Computed values

| Crystal | Symmetry | Functional | Plasma frequency [eV] | Rms Fermi velocity [×10⁵ m/s] | Resistivity times mean free path [×10⁻¹⁶ Ω m²] | Lowest plasma frequency [eV] | Highest plasma frequency [eV] | Resistivity times mean free path along best axis [×10⁻¹⁶ Ω m²] |
|---|---|---|---|---|---|---|---|---|
| Ti2Nb6Sn | C2/m | r2SCAN meta-GGA | 2.88 | 2.41 | 15.5 | 2.64 | 3.12 | 13.9 |